crystal; space group; system; functional; remark; result
Mo8AuNa15O32; C2/m; (110) slab; r2SCAN; -; E_surf 0.56 J m-2
Zn2Co3; P41212; -; r2SCAN; -; formation energy per atom 0.00 eV per atom
HfCaN2; R-3m; -; HSE06; -; computed energy gap 1.46 eV
Cd35HgTe28Se8; P-4m2; -; r²SCAN+rVV10; -; B_0 42 GPa
AgMg3PdVO12P2; C2/c; (110) slab; r²SCAN+rVV10; -; E_surf 0.90 J m-2
Al4MgCaC4; P-3m1; -; r2SCAN; -; magnetic moment 0.00 μB per atom
orthorhombic Cr2B; -; (101) slab; r2SCAN; -; E_surf 3.19 J m-2
AlIr3Zr2Ge; R3m; -; PBEsol; -; V/N 16.9 A^3/atom
Fe2ZrScGeSi; Pmma; -; r2SCAN; -; formation energy per atom -0.62 eV per atom
Mo2Ra3O9; R-3m; -; r²SCAN+U; without LO-TO splitting; top zone-centre optical mode 837 cm-1
Ru2Bi2O7 pyrochlore; -; -; PBEsol; -; "calculated density 9.03 g/cc; DOS at the Fermi level 0.16 per eV per atom"
CaRh3Zn2; P6/mmm; (11-21) surface; PBEsol; -; work function Φ 4.35 eV